- InGaZnO4 (amorphous, quench rate = 270 K/ps), Zn atom (neighbours O at 1.96, 2.10, 2.17 and 2.19 Å; H at 1.65 Å; nearest metal Ga at 2.84 Å; 1.65 Å from the defect) at interstitial H (charge -1; as H on metal; nearest metals Zn at 1.6 Å, In at 1.9 Å, Zn at 2.9 Å, In at 3.1 Å and Ga at 3.2 Å): DFT (r2SCAN) (remark: such values missed their lab check; a learned potential made the glass; usually not the lowest form at this charge) ⁶⁷Zn NMR quadrupolar coupling parameter C_Q -25.6 MHz, EFG asymmetry parameter η 0.89